Calculated properties

Formula; Symmetry; Case; Method; Result; expt.
B-type lanthanum(III) oxide; No. 12; -; DFT-PBE; calculated direct band gap 3.729 eV; La2O3 (C-form, Ia-3): optical gap 5.6 eV (film, onset of strong absorption, UV absorption edge)
orthorhombic indium(III) arsenide; No. 71; keeping the InSb lattice; revPBE; "electronic density of states near the Fermi level (within about 0.2 eV) 0.449 states/eV per atom; mean carrier speed at the Fermi energy 10.20 10⁵ m/s"; -